Computed values

Calculations on TiNi in I4/mmm with r2SCAN yield a Bader volume averaged over Ti sites of 10.3 Å³ and a Bader volume averaged over Ni sites of 16.5 Å³.
With r²SCAN+U+rVV10, we obtain for KZnVCl6 in C2/c a Bader volume averaged over K sites of 21.6 Å³, a Bader volume averaged over Zn sites of 10.2 Å³, a Bader volume averaged over V sites of 9.3 Å³ and a Bader volume averaged over Cl sites of 30.8 Å³.
With r2SCAN, we obtain for Hf2Rh5AlB2 in P4/mbm a Bader volume averaged over Hf sites of 12.2 Å³, a Bader volume averaged over Rh sites of 17.4 Å³, a Bader volume averaged over Al sites of 6.4 Å³ and a Bader volume averaged over B sites of 7.7 Å³.
With r2SCAN, we obtain for Fe4Si in I4/m a Bader volume averaged over Fe sites of 11.2 Å³ and a Bader volume averaged over Si sites of 13.4 Å³.